First-principles data

Ag2ZnSnOTe3 (space group Cm) by PBEsol → volume per atom 26 Å3/atom